First-principles data

formula	space group	system	measured	functional	remark	result
intermetallic WNi₃	P6₃/mmc, #194	under biaxial strain of +3.6% in the (11-20) plane	-	DFT-r2SCAN	-	lattice parameter a 5.145 Å; cell length c 4.393 Å; ρ_calc 12.25 g cm⁻³; mean nearest-neighbour distance 2.455 Å; shortest Ni–X distance (X in the first shell) 2.454 Å; longest Ni bond length in the first coordination shell 2.658 Å
intermetallic Zr₂IrCo₃	R-3m, #166	-	-	DFT-r2SCAN	-	density of states within about 0.2 eV of the Fermi energy 1.136 states/eV per atom
intermetallic FePdAl₂	P4/mmm, #123	-	-	DFT-HSE06	without LO-TO splitting	highest-frequency Γ mode without LO–TO splitting 453 cm^-1
AsCl₃	R-3, #148	-	-	DFT (LDA)	-	cell volume per atom 24.1 Å³ per atom
NaLuRhSb (sodium lutetium rhodium antimonide)	P-43m, #215	-	-	DFT-PBEsol	-	cell volume per atom 20.3 Å³ per atom
Zn3PrBi2	P-3m1	on the lattice of Li3PrBi2	-	PBEsol+SOC	-	calculated energy gap 0.00 eV
SnGe (tin germanide)	P2₁, #4	-	-	PET-OMAD-S (machine-learned potential)	-	compression modulus 44 GPa
intermetallic NpSn₃	Pm-3m, #221	under biaxial strain of +4.5% in the (001) plane	unstrained NpSn3 (Pm-3m): ordered moment 0.28 μB (for Np)	DFT-HSE06	-	density of states within about 0.4 eV of the Fermi energy 0.529 states/eV per atom; largest on-site spin moment 3.924 μB
LiH3NBr	P21	-	-	rev-vdW-DF2	-	formation energy per atom -0.85 eV per atom
CaPt2GaPb	P4/nmm	-2.4% biaxial strain in the (001) plane, other dimensions held	-	optB88-vdW	-	density of states within about 0.2 eV of the Fermi energy 0.470 states/eV per atom
intermetallic Hf₈NiCo₃	P4/mmm, #123	under biaxial strain of +2.25% in the (001) plane	-	DFT-r2SCAN	-	density of states within about 0.4 eV of the Fermi energy 0.837 states/eV per atom; spin polarisation of the electronic states near the Fermi level -2.32 %; largest on-site spin moment 1.455 μB; energy difference ΔE with respect to the unstrained lattice 9.799 meV/atom; mean in-plane stress σ∥ (positive = tensile) 4.031 GPa
intermetallic Ba₆NiAu	P-31c, #163	-	-	DFT-r2SCAN	-	density of states within about 0.4 eV of the Fermi energy 0.910 states/eV per atom; Hill shear modulus 7.27 GPa; Hill Young's modulus EH 18.32 GPa; C11 21.93 GPa; C12 7.55 GPa; C13 6.86 GPa